First-principles data

At the DFT (PBEsol) level, RuCo2Si6 (P-3m1) (remark: without LO-TO splitting) shows a highest phonon wavenumber at q = 0 (without LO–TO splitting) of 387 cm⁻¹.
At the r2SCAN meta-GGA level, Ag4Cr3NiO8 (#10) shows a magnetic moment per atom of 0.6 μB/atom.
According to DFT-LDA, ordered Sn0.25Ge0.75S (#6) has a formation enthalpy of -0.4 eV per atom.
At the PBE+U level, CuMn5O8 (I-4m2) shows a calculated E_g sampled on the k-grid (possibly larger than the full-zone gap, set to 0 when less than 0.1 eV) of 0.00 eV.
At the r2SCAN+rVV10 level, CdSnO2 (#99) (P = 4.5 GPa) shows a relative change in volume ΔV/V_0 of -8.963 %.
According to r2SCAN meta-GGA, PtCoO2 (R-3m) (-4.5% uniaxial strain along [11-20]) has a mean density of states in a window of roughly ±0.2 eV centred on E_F of 0.143 states/eV per atom and an applied uniaxial stress (σ > 0 for tension) of -15.78 GPa.
According to DFT-LDA, TlPbI3 (#221) has an electron band mass of 0.13 m₀.
At the r2SCAN+rVV10 level, SbTaAs2Cl2 (#156) shows a calculated bandgap of 0.0 eV.